Calculated properties

[rev-vdW-DF2] Ni(iPr-amd) adsorbed on Al/Ni-terminated NiAl(110), iPr-amd: N,N'-diisopropylacetamidinate: net Bader charge on the adsorbate = -0.95 e, work function change on adsorption (one adsorbate per 1.64 nm²) = -0.95 eV, highest harmonic wavenumber of the adsorbate = 3156 cm-1
[RPBE//rev-vdW-DF2] the reaction Ni(dmap)2* + H* → Ni(dmap)* + Hdmap* on Ni/Si-terminated NiSi(111), Hdmap: 1-dimethylamino-2-propanol, dmap: 1-dimethylamino-2-propoxide (remark: this method puts whole depositions too far uphill): reaction energy (each species adsorbed separately) = -2.15 eV
[LAK + Boltzmann transport with a constant mean free path] hexagonal barium titanium sulfide (P63/mmc, hexagonal), r2SCAN structure (remark: not checked against measurements; its Fermi surface is small, so slight doping could change this greatly; it has a gap, or nearly one, in some functional, so may be no metal): transverse orbital magnetoresistance Δρ/ρ (averaged over three axes, with field times mean free path at 100 T nm) = 4.2 %, transverse orbital magnetoresistance Δρ/ρ (averaged over three axes, with field times mean free path at 1000 T nm) = 230 %, longitudinal orbital magnetoresistance Δρ/ρ (averaged over three axes, with field times mean free path at 100 T nm) = 0.75 %, longitudinal orbital magnetoresistance Δρ/ρ (averaged over three axes, with field times mean free path at 1000 T nm) = 3.2 %
[r²SCAN+rVV10] perovskite phase of KNbO3, (001) film at +1% biaxial strain, space group Amm2 (remark: not checked against measurements): mean bond length of K = 2.832 Å, shortest bond of K = 2.732 Å, effective coordination number of K = 11.8, largest displacement of K from its ideal site = 0.12 Å, mean bond length of Nb = 1.966 Å, shortest bond of Nb = 1.877 Å